DFT results

Formula & Space group & Case & Theory & BEEF-vdW-computed energy of adsorption for CO [eV] \\
\hline
C$_4$MoTa$_4$ & I4/m, no. 87 & (0 0 1) slab & BEEF-vdW, on RPBE's structures & -1.66 \\